Q: What does DFT (PBEsol) give for RbCaH2F [P4/mmm] (-0.8% uniaxial strain along [100])?
A: The static k value is 12.5.

Q: What does MS2 give for HfNiAl5 [P4/mmm, No. 123]?
A: The electronic density of states near the Fermi level (within about 0.2 eV) is 0.339 states/eV per atom.

Task: estimate the MS2 result for CdAs2O6 [P-31m] (remark: doubtful: it includes the strain energy of another functional's geometry).
Answer: E_f -1.29 eV/atom

Task: estimate the r2SCAN meta-GGA result for LaCuSe2 [Pmma, No. 51] (in the unit cell of LaCuS2).
Answer: average nearest-neighbour interatomic distance 2.593 Å and mean first-shell distance at the Se site 2.713 Å

Measurements on unstrained LiTaO3 (R3c) find a smallest direct gap of 4.9 eV (298 K).
Task: estimate the DFT-LDA result for ferroelectric LiTaO3 (+3% uniaxial strain parallel to [0001]).
Answer: calculated smallest valence-to-conduction band gap at the same k-point 3.674 eV

Q: What does HSE06 hybrid DFT give for Mg2Y3Zn [P-3m1, No. 164]?
A: The lowest optical-branch frequency at the BZ center (negative for an imaginary mode) is 78.54 cm^-1.

Q: What does DFT (PBEsol) give for Ag2GaBSSe3 [P1, No. 1] (biaxially strained by +1% in the (001) plane)?
A: The lowest optical-branch frequency at the BZ center (negative for an imaginary mode) is 36.16 cm^-1.

Task: estimate the HSE06 hybrid DFT result for ordered Ta0.5Nb0.5Te [P-62m, No. 189].
Answer: K0 142 GPa

Task: estimate the r2SCAN+SOC result for VMoC2 [R3m, No. 160].
Answer: volume per atom 9.7 Å³ per atom

Q: What does DFT-LDA give for CoTe [P63/mmc, No. 194]?
A: The volume per atom is 16.8 Å³ per atom.

Q: What does DFT (PBEsol) give for Ag2CaSnCl6 [R3, No. 146]?
A: The arithmetic mean of the Voigt and Reuss shear moduli is 6.23 GPa, the Young's modulus E in the Hill approximation is 17.72 GPa, the stiffness matrix element C11 is 47.07 GPa, the stiffness matrix element C12 is 34.87 GPa and the stiffness matrix element C13 is 35.02 GPa.

Task: estimate the r2SCAN meta-GGA result for Na3AgO2 [Ibam].
Answer: static k value 6.9

Task: estimate the r2SCAN+D3(BJ) result for ScZr2PdCu2Al3 [Amm2, No. 38].
Answer: calculated band-gap energy 0.00 eV

Q: What does PET-OMAD-S (machine-learned potential) give for Li2LaBiTe4 [P2/m, No. 10]?
A: The lowest optical-branch frequency at the BZ center (negative for an imaginary mode) is 15.53 cm^-1.

Measurements on Ti3N4 (phase not stated) find an optical gap of 0.93 eV.
Task: estimate the r2SCAN meta-GGA result for Ti3N4 [C2/m, No. 12].
Answer: calculated band-gap energy 0.55 eV

Task: estimate the HSE06 hybrid DFT result for In3Ga3Sb2As4 [Cm, No. 8].
Answer: volume per atom 27.5 Å³ per atom

Task: estimate the r2SCAN+SOC result for NaIrSeS [Cm, No. 8].
Answer: energy of mixing ΔE_mix (reference states: NaIrS2 and NaIrSe2, both in space group R-3m) 9.637 meV per atom

Q: What does DFT-LDA give for Ca2AgGa [Fm-3m] (remark: without LO-TO splitting)?
A: The maximum zone-center phonon frequency (no LO-TO splitting) is 203 cm^-1.

Task: estimate the r2SCAN meta-GGA result for AgHfNbO5 [C2/c].
Answer: volume per atom 15.7 Å³ per atom

Q: What does HSE06 hybrid DFT give for PbGe3 [R-3m, No. 166]?
A: The volume per atom is 27.2 Å³ per atom.

Task: estimate the r2SCAN meta-GGA result for WVGe2Si2 [Cm].
Answer: ⟨d⟩ from the V site to its 10 NNs 2.623 Å

In the lab, Ni2Si (Pnma) shows a band gap of 0 eV (metallic, no gap).
Task: estimate the r2SCAN meta-GGA result for Ni2Si [Fm-3m, No. 225].
Answer: calculated band-gap energy 0.00 eV

Task: estimate the HSE06 hybrid DFT result for Cs2Li2SeTe [P4mm, No. 99] (remark: doubtful: it includes the strain energy of another functional's geometry).
Answer: E_f -1.23 eV/atom

Q: What does DFT (PBEsol) give for In4SnGeS2 [I-4, No. 82]?
A: The E_f is -0.19 eV/atom.